Calculations on a shorted capacitor of polar (Pca21) Hf0.5Zr0.5O2 (001) between W(110) electrodes (8 cation planes thick, ordered alloy, bcc W strained to fit the film, abrupt single-domain model, polarization counted from cubic fluorite, with Sr in place of all the outermost cations and 1 O removed for each outermost cation at its top interface, polarized toward the top interface, planes counted from the interface that the polarization points away from) with r2SCAN+rVV10 (remark: not checked against measurements; the film became distorted at an interface) yield a layer-resolved out-of-plane cation–anion polar shift (cation layer 2) of 0.32 Å, a layer-resolved out-of-plane cation–anion polar shift (cation layer 3) of 0.34 Å, a layer-resolved out-of-plane cation–anion polar shift (cation layer 4) of 0.35 Å, a layer-resolved out-of-plane cation–anion polar shift (cation layer 5) of 0.35 Å, a layer-resolved out-of-plane cation–anion polar shift (cation layer 6) of 0.38 Å and a layer-resolved out-of-plane cation–anion polar shift (cation layer 7) of 0.19 Å.